Calculated properties

* Co2AgAl in P-6m2, hexagonal: EAM (force field) (remark: without LO-TO splitting) top zone-centre optical mode 299 cm-1